Simulation summary

Within PBEsol ΔSCF on r²SCAN+rVV10 geometries, a Zn atom (in C2H5OZn; bonded to O, and to 2 O of the surface) of the adsorbed product of the step O-ZnEt* + H2O2 → O-Zn(OEt)* + H2O (earlier: ZnEt2 binds at O-H and loses Et as C2H6) on hydroxylated wurtzite ZnO(0001) surface with 5.6 OH per nm² in bridge sites (coverage = 0.92/nm2) (remark: its lab check passed, but had no case like this; the slab has an unscreened polarization field; the slab's own field lowers the top's lines by roughly 0.2 eV against the substrate's; the product may have lower forms) is found to have a core-level Zn 2p3/2 binding-energy shift (relative to the substrate's own line) of 0.37 eV.